{"compound": "β-InGaO3(001) surface", "system": "slab thickness = 17.9 Å", "method": "r2SCAN meta-GGA", "remark": "doubtful: it includes the strain energy of another functional's geometry", "surface energy σ [J/m^2]": 1.61}
{"compound": "cubic TaNb3(110) surface", "space_group": "Fm-3m", "system": "slab thickness = 4.7 Å", "method": "WC", "remark": "doubtful: it includes the strain energy of another functional's geometry", "surface energy σ [J/m^2]": 2.44}
{"compound": "zircon-type yttrium arsenate(110) surface", "space_group": "I41/amd", "system": "slab thickness = 7.5 Å", "method": "SevenNet-l3i5 (machine-learned potential)", "surface energy σ [J/m^2]": 0.78}
{"compound": "TiMoSi4", "space_group": "F222", "system": "(110) surface, 8.2 Å film", "method": "GGA-PBE", "surface energy σ [J/m^2]": 2.26}
{"compound": "orthorhombic Si3C2Ge(110) surface", "space_group": "C2221", "system": "slab thickness = 9.1 Å", "method": "PW91", "remark": "doubtful: it includes the strain energy of another functional's geometry", "surface energy σ [J/m^2]": 1.12}
{"compound": "Cd5SSe4", "space_group": "Imm2", "system": "(100) surface, 8.7 Å film", "method": "Stillinger-Weber (force field)", "surface energy σ [J/m^2]": 0.80}
{"compound": "tetragonal TiReFeCo(110) surface", "space_group": "P4mm", "system": "slab thickness = 4.2 Å", "method": "PET-OMat-S (machine-learned potential)", "surface energy σ [J/m^2]": 2.23}
{"compound": "phi-AgIn2", "space_group": "I4/mcm", "system": "(101) surface, 4.5 Å film", "method": "GGA-PBE", "surface energy σ [J/m^2]": 0.51}
{"compound": "CrB-type scandium monosilicide(100) surface", "space_group": "Cmcm", "system": "slab thickness = 7.9 Å", "method": "optB88-vdW", "remark": "doubtful: it includes the strain energy of another functional's geometry", "surface energy σ [J/m^2]": 2.01}
{"compound": "rhombohedral Fe2TeSe(11-20) surface", "space_group": "R-3m", "system": "slab thickness = 5.5 Å", "method": "GGA-PBEsol", "remark": "doubtful", "surface energy σ [J/m^2]": 0.86}
{"compound": "monoclinic niobium diarsenide(100) surface", "space_group": "C2/m", "system": "slab thickness = 4.1 Å", "method": "PET-MAD-S 1.6 (machine-learned potential)", "surface energy σ [J/m^2]": 1.10}
{"compound": "rhombohedral TiVC2(10-10) surface", "space_group": "R-3m", "system": "slab thickness = 3.5 Å", "method": "GGA-PBE", "surface energy σ [J/m^2]": 2.82}
{"compound": "W2MoSi6", "space_group": "C222", "system": "(001) surface, 19.8 Å film", "method": "GGA-PBEsol", "surface energy σ [J/m^2]": 2.25}
{"compound": "orthorhombic TiIrO4(100) surface", "space_group": "Cmmm", "system": "slab thickness = 12.8 Å", "method": "GGA-PBEsol", "surface energy σ [J/m^2]": 1.44}
{"compound": "monoclinic magnesium metavanadate(110) surface", "space_group": "C2/m", "system": "slab thickness = 12.7 Å", "method": "PBE+U", "remark": "doubtful: it includes the strain energy of another functional's geometry", "surface energy σ [J/m^2]": 0.63}
{"compound": "Ag2O3", "space_group": "Fdd2", "system": "(010) surface, 12.9 Å film", "method": "GGA-PBE", "surface energy σ [J/m^2]": 0.98}